First-principles data

MgBePbGeAs4 (No. 5) by HSE06 => calculated smallest direct gap 0.674 eV